Computed values

Cu3O4 [P-1], (111) surface by r²SCAN -> surface energy 0.62 J/m2
(0 0 1) SrCa₂Ru₂Al₂B surface [P4/mmm, tetragonal] by r²SCAN -> surface energy 0.41 J/m2
LiNi5Sn3 [P6322], (10-10) surface by r²SCAN -> surface energy 0.94 J/m2
SmRu2Si2 [P4/nmm], (103) surface by r²SCAN -> surface energy 1.52 J/m2
Ti3Ta2Re4Pd [P4/mmm], (103) surface by r²SCAN -> surface energy 3.03 J/m2
(101̄0) SrAl₂C₂ surface [P6₃/mmc, hexagonal] by r²SCAN -> surface energy 1.20 J/m2
Sc4N3 [R-3m], (01-15) surface by r²SCAN -> surface energy 1.58 J/m2
(1 0 0) Zn₄Ta₂O₉ surface [Pbcn, orthorhombic] by r²SCAN -> surface energy 0.92 J/m2